Simulation summary

r2SCAN meta-GGA run on intermetallic ErNiAl2 (space group Cmcm) finished: plasma frequency ωp = 4.01 eV, RMS Fermi velocity = 5.27 ×10⁵ m/s, λ × ρ0 = 17.2 ×10⁻¹⁶ Ω m², smallest intraband plasma frequency = 3.17 eV, max. plasma freq. = 4.88 eV, ρλ product along the best axis = 11.8 ×10⁻¹⁶ Ω m²
r2SCAN meta-GGA run on intermetallic La8CoRh2Au (space group P2/m) finished: plasma frequency ωp = 2.01 eV, RMS Fermi velocity = 2.60 ×10⁵ m/s, λ × ρ0 = 34.5 ×10⁻¹⁶ Ω m², smallest intraband plasma frequency = 1.71 eV, max. plasma freq. = 2.35 eV, ρλ product along the best axis = 27.2 ×10⁻¹⁶ Ω m²
r2SCAN meta-GGA run on intermetallic TiPdIn2 (space group Cmcm) finished: plasma frequency ωp = 2.53 eV, RMS Fermi velocity = 3.74 ×10⁵ m/s, λ × ρ0 = 30.8 ×10⁻¹⁶ Ω m², smallest intraband plasma frequency = 1.55 eV, max. plasma freq. = 2.93 eV, ρλ product along the best axis = 23.9 ×10⁻¹⁶ Ω m²
r2SCAN meta-GGA run on LaCo2C2 (lanthanum cobalt carbide) (space group I4/mmm) finished: plasma frequency ωp = 4.34 eV, RMS Fermi velocity = 4.61 ×10⁵ m/s, λ × ρ0 = 12.5 ×10⁻¹⁶ Ω m², smallest intraband plasma frequency = 3.48 eV, max. plasma freq. = 4.72 eV, ρλ product along the best axis = 11.0 ×10⁻¹⁶ Ω m²
r2SCAN meta-GGA run on Cr3GaN (chromium gallium nitride) (space group P-4m2) finished: plasma frequency ωp = 2.80 eV, RMS Fermi velocity = 2.77 ×10⁵ m/s, λ × ρ0 = 18.7 ×10⁻¹⁶ Ω m², smallest intraband plasma frequency = 1.56 eV, max. plasma freq. = 3.25 eV, ρλ product along the best axis = 14.7 ×10⁻¹⁶ Ω m²
r2SCAN meta-GGA run on intermetallic HfAu6In (space group C2/m) finished: plasma frequency ωp = 4.10 eV, RMS Fermi velocity = 7.59 ×10⁵ m/s, λ × ρ0 = 23.5 ×10⁻¹⁶ Ω m², smallest intraband plasma frequency = 3.19 eV, max. plasma freq. = 4.75 eV, ρλ product along the best axis = 17.6 ×10⁻¹⁶ Ω m²
r2SCAN meta-GGA run on TaNb2Fe5B2 (space group P4/mbm) finished: plasma frequency ωp = 2.50 eV, RMS Fermi velocity = 2.83 ×10⁵ m/s, λ × ρ0 = 25.0 ×10⁻¹⁶ Ω m², smallest intraband plasma frequency = 1.33 eV, max. plasma freq. = 3.90 eV, ρλ product along the best axis = 11.3 ×10⁻¹⁶ Ω m²
r²SCAN+rVV10 run on SnLa4GeTe2 (space group P2/m) finished: plasma frequency ωp = 1.08 eV, RMS Fermi velocity = 3.57 ×10⁵ m/s, λ × ρ0 = 163 ×10⁻¹⁶ Ω m², smallest intraband plasma frequency = 0.98 eV, max. plasma freq. = 1.20 eV, ρλ product along the best axis = 144 ×10⁻¹⁶ Ω m²
r2SCAN meta-GGA run on intermetallic CrRh8Pt2 (space group C2/m) finished: plasma frequency ωp = 5.54 eV, RMS Fermi velocity = 3.90 ×10⁵ m/s, λ × ρ0 = 6.98 ×10⁻¹⁶ Ω m², smallest intraband plasma frequency = 5.30 eV, max. plasma freq. = 5.72 eV, ρλ product along the best axis = 6.71 ×10⁻¹⁶ Ω m²
r²SCAN+rVV10 run on Ac2IrTe (actinium iridium telluride) (space group R-3m) finished: plasma frequency ωp = 3.75 eV, RMS Fermi velocity = 5.66 ×10⁵ m/s, λ × ρ0 = 20.3 ×10⁻¹⁶ Ω m², smallest intraband plasma frequency = 3.69 eV, max. plasma freq. = 3.87 eV, ρλ product along the best axis = 17.7 ×10⁻¹⁶ Ω m²
r2SCAN meta-GGA run on intermetallic Sr2LaAu6 (space group P6/mmm) finished: plasma frequency ωp = 4.20 eV, RMS Fermi velocity = 5.91 ×10⁵ m/s, λ × ρ0 = 17.8 ×10⁻¹⁶ Ω m², smallest intraband plasma frequency = 3.08 eV, max. plasma freq. = 4.65 eV, ρλ product along the best axis = 15.0 ×10⁻¹⁶ Ω m²
r2SCAN meta-GGA run on BaV2As2 (barium vanadium arsenide) (space group I4/mmm) finished: plasma frequency ωp = 2.72 eV, RMS Fermi velocity = 3.96 ×10⁵ m/s, λ × ρ0 = 27.2 ×10⁻¹⁶ Ω m², smallest intraband plasma frequency = 1.85 eV, max. plasma freq. = 3.06 eV, ρλ product along the best axis = 21.1 ×10⁻¹⁶ Ω m²
r2SCAN meta-GGA run on Y3RuIn3Ge2 (yttrium ruthenium indium germanide) (space group P-62m) finished: plasma frequency ωp = 1.99 eV, RMS Fermi velocity = 3.47 ×10⁵ m/s, λ × ρ0 = 47.1 ×10⁻¹⁶ Ω m², smallest intraband plasma frequency = 1.74 eV, max. plasma freq. = 2.41 eV, ρλ product along the best axis = 32.1 ×10⁻¹⁶ Ω m²
r2SCAN meta-GGA run on Ta2Mo2C3 (tantalum molybdenum carbide) (space group C2/m) finished: plasma frequency ωp = 3.99 eV, RMS Fermi velocity = 4.29 ×10⁵ m/s, λ × ρ0 = 14.1 ×10⁻¹⁶ Ω m², smallest intraband plasma frequency = 3.58 eV, max. plasma freq. = 4.28 eV, ρλ product along the best axis = 12.7 ×10⁻¹⁶ Ω m²
r2SCAN meta-GGA run on SrAg3In (space group Cm) finished: plasma frequency ωp = 4.38 eV, RMS Fermi velocity = 6.79 ×10⁵ m/s, λ × ρ0 = 19.4 ×10⁻¹⁶ Ω m², smallest intraband plasma frequency = 3.59 eV, max. plasma freq. = 5.14 eV, ρλ product along the best axis = 14.1 ×10⁻¹⁶ Ω m²
r2SCAN meta-GGA run on Sr2RhAg3Sn4 (space group P-4m2) finished: plasma frequency ωp = 4.88 eV, RMS Fermi velocity = 6.89 ×10⁵ m/s, λ × ρ0 = 15.1 ×10⁻¹⁶ Ω m², smallest intraband plasma frequency = 2.05 eV, max. plasma freq. = 5.80 eV, ρλ product along the best axis = 10.9 ×10⁻¹⁶ Ω m²
r2SCAN meta-GGA run on intermetallic YNi5Al7 (space group Imm2) finished: plasma frequency ωp = 2.66 eV, RMS Fermi velocity = 3.46 ×10⁵ m/s, λ × ρ0 = 27.2 ×10⁻¹⁶ Ω m², smallest intraband plasma frequency = 2.09 eV, max. plasma freq. = 3.51 eV, ρλ product along the best axis = 17.6 ×10⁻¹⁶ Ω m²
r2SCAN meta-GGA run on intermetallic Nb5Pt3 (space group Cmmm) finished: plasma frequency ωp = 4.27 eV, RMS Fermi velocity = 4.13 ×10⁵ m/s, λ × ρ0 = 12.1 ×10⁻¹⁶ Ω m², smallest intraband plasma frequency = 3.44 eV, max. plasma freq. = 4.72 eV, ρλ product along the best axis = 10.5 ×10⁻¹⁶ Ω m²
r2SCAN meta-GGA run on intermetallic YCu2Zn5 (space group Immm) finished: plasma frequency ωp = 6.45 eV, RMS Fermi velocity = 8.12 ×10⁵ m/s, λ × ρ0 = 9.99 ×10⁻¹⁶ Ω m², smallest intraband plasma frequency = 5.58 eV, max. plasma freq. = 6.96 eV, ρλ product along the best axis = 8.77 ×10⁻¹⁶ Ω m²
r2SCAN meta-GGA run on Ti2Cr3Si (space group P63/mmc) finished: plasma frequency ωp = 3.75 eV, RMS Fermi velocity = 2.81 ×10⁵ m/s, λ × ρ0 = 10.4 ×10⁻¹⁶ Ω m², smallest intraband plasma frequency = 3.74 eV, max. plasma freq. = 3.76 eV, ρλ product along the best axis = 10.0 ×10⁻¹⁶ Ω m²
r2SCAN meta-GGA run on intermetallic Pd3Pt2Zn2 (space group C2/m) finished: plasma frequency ωp = 4.33 eV, RMS Fermi velocity = 4.20 ×10⁵ m/s, λ × ρ0 = 13.2 ×10⁻¹⁶ Ω m², smallest intraband plasma frequency = 3.82 eV, max. plasma freq. = 4.63 eV, ρλ product along the best axis = 11.8 ×10⁻¹⁶ Ω m²
r2SCAN meta-GGA run on Ti2Ta5Nb (space group I4/mmm) finished: plasma frequency ωp = 5.89 eV, RMS Fermi velocity = 4.13 ×10⁵ m/s, λ × ρ0 = 6.31 ×10⁻¹⁶ Ω m², smallest intraband plasma frequency = 5.80 eV, max. plasma freq. = 6.05 eV, ρλ product along the best axis = 6.18 ×10⁻¹⁶ Ω m²
r²SCAN+rVV10 run on BaInGe2Se6 (space group C2/c) finished: plasma frequency ωp = 2.08 eV, RMS Fermi velocity = 4.49 ×10⁵ m/s, λ × ρ0 = 53.7 ×10⁻¹⁶ Ω m², smallest intraband plasma frequency = 1.19 eV, max. plasma freq. = 3.11 eV, ρλ product along the best axis = 25.3 ×10⁻¹⁶ Ω m²
r2SCAN meta-GGA run on intermetallic Sc5MgPd6 (space group Immm) finished: plasma frequency ωp = 4.96 eV, RMS Fermi velocity = 5.37 ×10⁵ m/s, λ × ρ0 = 11.5 ×10⁻¹⁶ Ω m², smallest intraband plasma frequency = 4.60 eV, max. plasma freq. = 5.60 eV, ρλ product along the best axis = 9.45 ×10⁻¹⁶ Ω m²